First-principles data

formula  space group  theory  formation energy per atom [eV/atom]
CsTiSe3  No. 2  r2SCAN+rVV10  -1.31
Y2Al3  No. 43  r2SCAN  -0.50
MgZn2CrN4  No. 31  r2SCAN  -0.48
Cu2Au2Sn  No. 127  r2SCAN  0.02
C4H6N4O4  No. 2  r2SCAN+rVV10  -0.53
KCePuS4  No. 74  r2SCAN+rVV10  -1.94
HfPd6Ag  P4/mmm  r2SCAN  -0.48
Nd2Zn5Pb  No. 63  r2SCAN  -0.46
Ti4VN  Cmc21  r2SCAN  -0.65
CaVGe3  No. 194  r2SCAN  -0.40
Zr2RhGa2  No. 12  r2SCAN  -0.77
W2MoTe2S4  No. 156  r2SCAN+rVV10  -0.62